Simulation summary

We ran HSE06 on an Au_Zr center in baddeleyite (zirconium oxide) (M_tot = 0 μ_B at q = +1, M_tot = 1 μ_B at q = 0) (remark: one charge is never the lowest (negative U); one vibration describes it poorly; from an extrapolated curve; such values missed their lab check) and found that its Huang–Rhys factor on the q = +1 potential energy surface, starting from the q = 0 structure is 39.
When SiMe2(NMe2)2 adsorbed on bare wurtzite ZnO(10-10) (coverage 0.75 per nm², intact) is calculated with HSE06-D3//r2SCAN+rVV10 (remark: not checked against measurements), the E_ad (negative values indicate attraction to the surface) is -2.04 eV.
We ran r2SCAN on the Si_Ga–Li_Ga complex in beta-gallia (C2/m, monoclinic) (ground-state configuration in each charge state) (remark: not checked against measurements) and found that its P_min (q = -1, E_F at VBM), lowest principal value of the elastic dipole tensor P_ij (P > 0 for expansion) is -3.6 eV, its intermediate principal double-force moment of the defect (elastic dipole, positive = expansive), charge -1, Fermi level at the top of the valence band is -2.3 eV and its P_1 in the -1 charge state for E_F = E_v (elastic dipole principal values ordered P_1 ≥ P_2 ≥ P_3, positive for dilatation of the crystal) is -0.6 eV.
When the gas-phase dissociative electron attachment e⁻ + IrCp(OH2) → IrCp⁻ + H2O is calculated with CCSD(T)//ωB97X-D3(BJ) (remark: not checked against measurements; a ground state's spin is unsure), the thermodynamic energy threshold E_thr at 0 K is -0.34 eV.
We ran HSE06-D3(BJ)//r2SCAN+rVV10 on the reaction Sn(NH3)2* + 4 F* → Sn vacancy + SnF4(NH3)2(g) at a top Sn atom (originally bonded to 5 O and 1 F) on fluorine-terminated rutile SnO2(110) at 9.3 F nm⁻² (1.29 nm^2 surface supercell) (remark: not checked against measurements; a state may be metastable; sensitive to the slab's thickness) and found that its energy required for desorption of the etch product is 3.81 eV.
When interstitial Co in amorphous Na2Si2O5 (net charge +1, mean of per-cell minimum-energy sites) is calculated with r2SCAN (remark: a learned potential made the glass), the atoms-in-molecules (AIM) charge on Co is 0.73 e and the total magnetisation is 2 μB.
When the reaction Ir(cod)(Cp)* → Ir(cod)* + (Cp)* on Ir(211) precovered with 7.7 NH per nm² (1.82 nm² cell, cod: 1,5-cyclooctadiene) is calculated with harmonic transition-state theory on r2SCAN+rVV10//rev-vdW-DF2 (remark: the same calculation in rev-vdW-DF2 missed its lab check on clean surfaces' barriers; an adsorbate's ring lies on the surface, and has nearly left its metal; a lower path may have been missed; DFT didn't follow the whole path; may be too fast, as any rise to the separated fragments isn't counted), the log10 k_fwd (s⁻¹) at 200 °C is -9.7, the log10 k_fwd (s⁻¹) at 300 °C is -5.6 and the log10 k_fwd (s⁻¹) at 400 °C is -2.6.
We ran HSE06+D3(BJ)//r2SCAN+rVV10 on a single Pt adatom on monolayer WS2 (remark: the same calculation in r2SCAN+rVV10 missed its lab check on metal adatoms) and found that its energy of adsorption from the free atom (negative for stable adsorption) is -2.725 eV.
We ran DD-PBE0 on HSE06 geometries on a Ca_Al center in alpha-aluminium oxide (charge +1, spin 1, about C1 symmetry, nucleus: Al with 6 O at 1.80 to 2.16 Å, 2.16 Å from the atom with the most spin) and found that its ²⁷Al C_Q is -6.45 MHz and its local spin population from Voronoi analysis is -0.008 electrons.
We ran r2SCAN+rVV10 on the reaction Al-O-H* + InMe3 → Al-O-InMe2* + CH4 (next cycle's ligand exchange; following O-H* + AlMe3 → O-AlMe2* + CH4 and then O-AlMe2* + H2O → O-AlMe(OH)* + CH4 and then O-AlMe(OH)* + H2O → O-Al(OH)2* + CH4; the grafted Al is bonded to one O and one OH of the surface) on hydroxylated α-cristobalite SiO2(101) (single silanols, 4.9 OH/nm²) (slab area 1.63 nm² per cell) (remark: this method missed its lab check on barriers; the reference surface relaxed to a lower form; the starting fragment isn't quite the equation's) and found that its E(TS) − E(adsorbed reactants) is 0.39 eV, its ΔE_TS (vs. separated reactants) is -0.76 eV and its ΔE‡_rev (adsorbed products → TS) is 1.52 eV.
We ran G0W0@ωB97X-D3(BJ)//ωB97X-D3(BJ) on gaseous SiMe3(OPh) (name: trimethyl(phenoxy)silane) and found that its binding energy of occupied level 13, counted from the highest, with levels of like energy grouped is 15.4 eV, its binding energy of occupied level 14, counted from the highest, with levels of like energy grouped is 15.5 eV, its binding energy of occupied level 15, counted from the highest, with levels of like energy grouped is 16.6 eV, its binding energy of occupied level 16, counted from the highest, with levels of like energy grouped is 17.8 eV, its binding energy of occupied level 17, counted from the highest, with levels of like energy grouped is 19.5 eV and its binding energy of occupied level 18, counted from the highest, with levels of like energy grouped is 19.8 eV.
When the reaction Si-N + HBr → Si-Br + H-N of one molecule with one Si-N bond in amorphous Si28B24N54C8H10 cell representing SiBCN with 8 at.% H (mean value for 3 representative bonds) is calculated with PBE0-D3(BJ) on r2SCAN+rVV10 geometries (remark: the same calculation in r2SCAN+rVV10 missed its lab check on reaction energies; the glass is a bond-switching model; this glass's gap and easiest reactions may be those of defects; many such bonds gave no path; at some sites the attacked bond doesn't fully break), the net reaction energy E_rxn (reference: molecule in vacuum and empty glass matrix, negative values favorable) is 3.25 eV.
We ran r2SCAN on a Zn atom (bonded to 4 O; 3.94 Å from the defect) at an O vacancy holding two H (charge 0; as two H on metals; the missing O was bonded to 2 In and 1 Zn; nearest metals Zn at 1.8 Å, In at 1.9 Å, In at 2.4 Å, In at 3.1 Å and Zn at 3.6 Å) in indium zinc oxide (amorphous, 1 In per 2 Zn) (remark: not checked against measurements; a learned potential made the glass; with the core hole its sign may differ) and found that its initial-state Zn 1s core-level binding energy shift relative to the Zn average in the defect-free film is -0.09 eV and its initial-state Zn 1s core-level binding energy shift relative to the same atom in the defect-free structure is 0.11 eV.
We ran r2SCAN molecular dynamics on the recoil ejection of Ga from the surface of bare amorphous InGaZnO4 (kick along the outward normal to the Ga atom, which has 4 Ga-O bonds to the surface and lies 1.28 Å below the highest atom, 1.16 nm² cell at 0 K, one trajectory after a recoil of 14.85 eV) (remark: a learned potential made the glass) and found that its spin moment inside the atomic spheres of the gallium at 77.22 fs is 0.01 μB, its spin moment inside the atomic spheres of the gallium at 94.13 fs is 0.00 μB, its spin moment inside the atomic spheres of the gallium at 109.13 fs is 0.00 μB and its spin moment inside the atomic spheres of the gallium at 130.13 fs is 0.07 μB.
We ran HSE06 ΔSCF on r2SCAN+rVV10 geometries on a surface Ga atom (bonded to 3 As, and to F of the adsorbate; 0.4 Å below the adsorbate-free surface's top heavy atom) beside reacted XeF2 (split into Xe (with no bond to the surface), F (on Ga) and F (on As)) on clean In0.5Ga0.5As(110) surface (coverage = 0.69/nm2) (remark: its lab check passed, but had no case like this; the alloy is an ordered stand-in; its calibration, in a metal, may not carry over; other products may be lower) and found that its Ga 2p3/2 core ionization energy (relative to the vacuum level of the surface with no adsorbate, calibrated using one experimental peak) is 1121.71 eV.
When S diffusion along the fcc Rh Σ3[1-10](112) STGB is calculated with r2SCAN (remark: this method missed its lab check), the relative energy of substitutional S, referenced to the most stable S state there is 0.44 eV, the excess energy of the S_Rh–V_Rh defect complex over the most favorable S state there is 1.21 eV and the ΔE of the S interstitial or interstitialcy vs. the most stable S configuration there is 0.00 eV.
When Y-doped GaAs (F-43m, 6.25% of Ga sites substituted, 1.4×10²¹ cm⁻³) (neutral dopants arranged periodically, fixed undoped r2SCAN cell, without spin-orbit interaction) is calculated with HSE06 on r2SCAN geometries (remark: not checked against measurements), the E_c(L) − E_CBM in the undoped host is 0.414 eV and the change with doping in the height of the L valley above the conduction band edge is -0.070 eV.
We ran ωB97M-V/SMD//B3LYP-D4 on the second transition state in the aqueous cleavage of the Ge-Ge bond of Ge(OH)2F-GeH3 (a cluster model of germanium) by F⁻ (3 further explicit waters, etchant at 1 mol/L, associative path; at this point: Ge-F forms) and found that its WBI of the Ge–Ge bond to the leaving group is 0.89, its intrinsic atomic orbital partial charge on the central germanium atom is 1.38 e, its charge of the departing Ge atom in the intrinsic atomic orbital basis is 0.20 e and its Wiberg index of the developing Ge···F bond is 0.17.
We ran r2SCAN on a vacancy on the Si site near the SiO2-on-4H-SiC(11-20) interface (0.7 Å into the 4H-SiC from interface 1, at a site bonded to 3 C + 1 O, Fermi level at the VBM of 4H-SiC, against Si) (remark: one site in one model; the defect moves or rebonds away from this site; includes a wider rearrangement of the stack; its rebonding leaves an atom further out short of a bond; not checked against measurements) and found that its E^f (q = -1) is 7.93 eV.
We ran DD-PBE0 on HSE06 geometries on Al on Ga's site next to Mn on Ga's site in wurtzite GaN (P63mc) (charge -1, spin 5/2, about C1 symmetry, nucleus: Al with 4 N at 1.85 to 1.91 Å, part of the defect, 3.18 Å from the atom with the most spin) and found that its ²⁷Al C_Q is -3.93 MHz and its local spin population from Voronoi analysis is 0.011 electrons.
We ran DD-r2SCAN on a Co_Ti center in rutile (titania) (total spin moment of 1 μB in the 0 charge state and 2 μB in the -1 charge state, with a metastable structure in the -1 charge state) (remark: the same atoms are lower as another defect; a lower electronic state was found; depends on the cell's size) and found that its acceptor ionization energy (0/1-) is 0.87 eV and its (0/1-) acceptor level below the conduction band is 2.61 eV.
We ran r2SCAN+rVV10 on the band of the C-H stretch of CH3 bonded to two Ru (the higher in wavenumber of 2 such; one mode per cell) at the reacting site after the step AlMe3 → AlMe2* + Me* on clean Ru(0001) surface (supercell cross-section 1.0 nm²) (remark: not checked against measurements; the product may have lower forms) and found that its per-cell infrared absorption intensity for light polarized normal to the surface is 2.2 km/mol.
We ran rev-vdW-DF2//r2SCAN+rVV10 on the etch step (*Ge)2(*SiH)Ge• + XeF2(g) → (*Ge)2(*SiH)GeF + XeF(g) (the dangling bond taking F from XeF2) on Si0.5Ge0.5(100)(2×1) with two H per dimer (one on each atom) (supercell cross-section 1.22 nm²) (remark: not checked against measurements; one random arrangement of the alloy) and found that its binding energy of the reactant to the surface (negative if bound) is -0.22 eV.
We ran PBEsol on HSE06 geometries on a Mn_Ti center in tetragonal strontium titanium oxide (charge -1, spin 2, about C1 symmetry, nucleus: Ti with 6 O at 1.80 to 2.05 Å, 3.89 Å from the atom with the most spin) (remark: hardly checked against measurements for such a metal; some of the distortion may be the host's own) and found that its isotropic hyperfine parameter a for ⁴⁷Ti is -0.71 MHz and its ⁴⁷Ti anisotropic hyperfine coupling b (A∥ = a + 2b) is -0.28 MHz.
When the recoil ejection of I from the surface of Si(111), with one H on each top Si atom, then modified (H replaced by I: 0.9 per nm²) (kick along the outward normal to the I atom, which has 1 I-Si bond to the surface and is outermost, 1.15 nm² cell at 0 K, one trajectory after a recoil of 4.247 eV) is calculated with r2SCAN molecular dynamics, the normal component of the I kinetic energy after 20.59 fs is 3.58 eV, the normal component of the I kinetic energy after 44.79 fs is 2.55 eV, the normal component of the I kinetic energy after 73.39 fs is 1.60 eV, the normal component of the I kinetic energy after 108.59 fs is 0.89 eV and the normal component of the I kinetic energy after 156.99 fs is 0.60 eV.
We ran HSE06 on Mg on Al's site next to a vacancy of N in wurtzite AlN (P63mc) (charge -1, spin 1/2, about Cs symmetry) and found that its sum of Al atomic spin populations is 0.66 electrons, its sum of Mg atomic spin populations is 0.06 electrons and its sum of N atomic spin populations is 0.28 electrons.
We ran r2SCAN on an O atom (bonded to 2 In and 2 Zn; 3.28 Å from the defect) at an O vacancy with one H 2.2 Å away (charge -1; as H on metal; the missing O was bonded to 1 In and 3 Zn; the metals nearest to the vacant site are Zn at 1.6 Å, In at 1.9 Å, Zn at 2.1 Å, Zn at 2.2 Å and Zn at 3.2 Å) in indium zinc oxide (amorphous, 1 In per 3 Zn) (remark: such values missed their lab check; a learned potential made the glass; the structure isn't a minimum in HSE06; it may ionize in a larger cell; metals trap two of the electrons, and in HSE06 such forms are almost never as stable as charge +1) and found that its C_Q (e²qQ/h) of ¹⁷O is 2.34 MHz and its quadrupolar asymmetry parameter η_Q is 0.85.
When an O atom (neighbours Ga at 1.84 Å (which has 4 O), Ga at 1.98 Å (5 O), In at 2.14 Å (6 O); 2.47 Å from the defect) at interstitial H (charge -1; as H on metal; nearest metals Ga at 1.8 Å, In at 1.9 Å, Zn at 3.0 Å, In at 3.4 Å and In at 3.4 Å) in amorphous phase of In-Ga-Zn-O with 3:1:1 cation stoichiometry is calculated with LAK on r2SCAN geometries (remark: such values missed their lab check; a learned potential made the glass; usually not the lowest form at this charge), the C_Q (e²qQ/h) of ¹⁷O is 3.31 MHz and the quadrupolar asymmetry parameter η_Q is 0.69.
When a C atom (in C6H18HfN3; bonded to 3 H and N; C-N 1.44 Å) of the adsorbed product of the step Hf(NMe2)4 → Hf(NMe2)3* + NMe2* on bare Ta(110) (coverage 0.81 per nm²) is calculated with r2SCAN+rVV10 (remark: the product may have lower forms), the distance from C to its nearest bonded H neighbour is 1.09 Å, the longest C-H bond distance is 1.10 Å and the Δz above the uppermost heavy atom of the adsorbate-free surface is 4.2 Å.
When adsorbed cyclic C(CH2CH3)CH2CH2CH2CH on the CoSi2(110) surface exposing both Co and Si is calculated with rev-vdW-DF2 (remark: this method missed its lab check on binding energies), the free energy of adsorption with harmonic vibrational contributions at 200 °C and 10 Pa is 0.23 eV, the free energy of adsorption with harmonic vibrational contributions at 300 °C and 10 Pa is 0.52 eV and the free energy of adsorption with harmonic vibrational contributions at 400 °C and 10 Pa is 0.81 eV.
When vacancy-mediated Au diffusion in zirconium monocarbide (Fm-3m, cubic) (on the C sublattice, in a pair with one C vacancy) is calculated with RPBE on r2SCAN geometries (remark: the same calculation in r2SCAN missed its lab check), the activation energy for diffusion with a frozen-in vacancy concentration is 3.11 eV.
When an O atom (neighbours Zn at 2.01 Å (which has 5 O), In at 2.10 Å (6 O), In at 2.10 Å (5 O), In at 2.27 Å (6 O)) in amorphous phase of In-Ga-Zn-O with 5:1:3 cation stoichiometry (defect-free, melt-quenched sample 6, broadened by 1 eV, energy scale aligned to the experimental peak of ZnO) is calculated with LAK with a full core hole on r2SCAN geometries (remark: such values missed their lab check; a learned potential made the glass), the oxygen K-edge photoabsorption onset (defined by σ reaching 0.25 Mb) is 531.36 eV, the O K-edge XAS centroid (528–548 eV) is 538.77 eV, the photon energy of the 1st of 4 absorption maxima at the oxygen K edge is 532.7 eV, the E_peak (O K-edge XAS, 2nd of 4 peaks) is 537.3 eV, the hν at O K-edge XAS peak 3 of 4 is 540.4 eV and the photon energy of the 4th of 4 absorption maxima at the oxygen K edge is 543.6 eV.